Calculated properties

Calculations on BaCuNiGa (space group R3m) (on the lattice of BaIrNiGa) with GAM yield a DOS within ~0.2 eV of EF of 0.757 states/eV per atom and a mean Fermi velocity ⟨vF⟩ of 3.977 10⁵ m/s.

Calculations on Y2CuIn (space group Fm-3m) with WC yield a DOS within ~0.2 eV of EF of 0.844 states/eV per atom and a mean Fermi velocity ⟨vF⟩ of 2.283 10⁵ m/s.

With DFT-PBEsol, we obtain for ZrNb₃Al₂C₂ (space group P3m1) (remark: doubtful: the average over energy may be far from the value at the Fermi level itself, and can even change the other way) a DOS within ~0.2 eV of EF of 0.391 states/eV per atom.

With WC, we obtain for NbV₂Al₃ (space group C2/m) a DOS within ~0.2 eV of EF of 0.655 states/eV per atom.

With DFT-r2SCAN, we obtain for CaPdAuP2 (space group I-4m2) a DOS within ~0.2 eV of EF of 0.233 states/eV per atom, a direction-averaged ωp of 4.407 eV, a bare in-plane plasma frequency ωp,ab of 4.200 eV, an ωp ∥ c of 4.796 eV, an orientation-averaged ρλ product of 19.53 10⁻¹⁶ Ω m² and a ρλ figure of merit for basal-plane transport of 21.09 10⁻¹⁶ Ω m².

With HSE06+D3(BJ), we obtain for ordered PtSSe₀.₅Te₀.₅ (space group Pm) a DOS within ~0.2 eV of EF of 0.115 states/eV per atom, a GH of 57.63 GPa, a VRH Young's modulus of 140.2 GPa and a ν (Hill average) of 0.217.

With rev-vdW-DF2, we obtain for Zr₂WTa₃ (space group R3̄m) a DOS within ~0.2 eV of EF of 1.501 states/eV per atom.

Calculations on NbMo2 (space group P4/mmm) with DFT-HSE06 (remark: doubtful) yield a DOS within ~0.2 eV of EF of 0.369 states/eV per atom.